First-principles data

Calculations on orthorhombic Mn₂Ni₄PtPd in Pmmm with DFT-r2SCAN yield a DOS within ~0.2 eV of E_F of 0.532 states/eV per atom, a spin polarization near E_F of -27.84 % and a largest local spin magnetic moment μ_spin of 3.845 Bohr magnetons.
Calculations on Hf2Zr6ON in P4/mmm (P4/mmm order with 67% unlike pairs) with DFT-PBEsol yield a DOS within ~0.4 eV of E_F of 0.802 states/eV per atom and a total energy with respect to the Fm3̄m-ordered phase of 2.288 meV per atom.
Calculations on orthorhombic barium indium oxide with DFT-r2SCAN yield a heat of formation of -2.4 eV/atom.
Calculations on SrGdF5 in P4/mmm with DFT-PBEsol yield a directionally averaged hole effective mass (harmonic mean) of 2.141 m₀ and a largest local spin magnetic moment μ_spin of 6.792 Bohr magnetons.
Calculations on trigonal ordered W₀.₅Mo₀.₅AsBr in P3m1 (-1% biaxial strain in the (0001) plane) with evGW0@PBEsol yield a theoretical E_g^dir of 1.324 eV.
Calculations on cubic K₂PdH₆ in Fm3̄m with DFT (LDA) yield a K_0 of 21 GPa.
Calculations on rhombohedral Lu₆TaO₁₂ in R3̄ with MACE-MPA-0 (machine-learned potential) yield a volume of 13 Å³ per atom.
With DFT-HSE06, we obtain for trigonal Zr₂PdMn₃Al₂ in P3m1 (-0.8% biaxial strain in the (10-10) plane) a magnetization M of 1.3 μB/atom.
With DFT-r2SCAN, we obtain for cubic CsKUBr₆ in F4̄3m a volume of 38 Å³ per atom.
Calculations on cubic gallium(III) antimonide in Pa3̄ (+0.8% biaxial strain in the (111) plane) with DFT-PBEsol yield a volume of 26 Å³ per atom.
Calculations on monoclinic TiAlMo₁₂ in P2/m (at 12 GPa) with PET-OMAD-S (machine-learned potential) yield a volume of 15 Å³ per atom.
With GW (G0W0 from PBEsol), we obtain for MnCo in R-3m (remark: not the ground state; doubtful) a theoretical VBM–CBM gap of 0.0 eV.
Calculations on trigonal In₄B₂As₅Sb in P3m1 with DFT-PBEsol yield a K_0 of 61 GPa.
Calculations on rhombohedral potassium cyanide in R3m (at 20 GPa) with DFT-HSE06 yield a unit-cell edge length a of 4.588 Å, a lattice constant c of 6.527 Å, a density ρ of 2.727 g cm⁻³, a mean distance to the closest neighbouring atom of 1.650 Å, a shortest bond length from K to its first coordination sphere of 2.626 Å and a maximum distance from K to its first-shell neighbors of 2.738 Å. In the lab, KCN (Fm-3m) at ambient pressure shows a density of 1.56 g/cm³ (given as specific gravity).
With DFT-r2SCAN, we obtain for Tl2PbBr4 in C2/m (-2.4% uniaxial strain along [100]) an effective mass of electrons of 0.30 m₀.
With DFT-PBEsol, we obtain for tetragonal Cs₂InF₅ in P4/mmm an effective mass of electrons of 0.60 m₀.
With N12, we obtain for monoclinic PbGe₃Si₁₄C₂ in Pm (-2% biaxial strain in the (100) plane) a theoretical VBM–CBM gap of 0.0 eV.
Calculations on monoclinic CoCu₅ in P2/m with EAM (force field) yield a K_0 of 134 GPa.
Calculations on α-Zn3P2 in P42/nmc (-1.2% uniaxial strain along [001]) with DFT-PBEsol yield an energy difference ΔE with respect to the unstrained lattice of 0.587 meV per atom and a stress along the uniaxial loading direction (positive for tension) of -0.479 GPa.
Calculations on tetragonal V₃MoC₄ in I4/mmm with MACE-MPA-0 (machine-learned potential) yield a heat of formation of -0.3 eV/atom.
Calculations on orthorhombic NbW₂CoAl₂ in Pmma with SevenNet-0 (machine-learned potential) (remark: doubtful: it relaxed to a cell whose proportions differ from the given one's by over 8%) yield a lowest Γ-point phonon frequency excluding acoustic modes (imaginary reported as negative) of 33.25 cm^-1.
Calculations on CrNiCo4Al2 in R-3m with optB88-vdW yield a magnetization M of 0.7 μB/atom.
With v2-sregTM, we obtain for hexagonal U₂Ni₃Al in P6₃/mmc (+2.4% uniaxial strain along [11-20]) a magnetization M of 0.5 μB/atom.
With DFT-PBEsol, we obtain for monoclinic Mg₂Al₂MnS₆ in C2/m an effective mass of electrons of 0.67 m₀.